compound  space group  case  theory  distance from the Zn atom to its nearest neighbour, Te (charge +2) [Å]  displacement of the Zn atom from the lattice site (charge +2) [Å]  distance from the Zn atom to its nearest neighbour, Te (charge 0) [Å]  displacement of the Zn atom from the lattice site (charge 0) [Å]
CdMg$_{3}$Te$_{4}$  P$\bar{4}$3m  Zn dopant on a Mg site, chemically ordered alloy  DD-RSH-CAM  2.58  0.57  2.70  0.00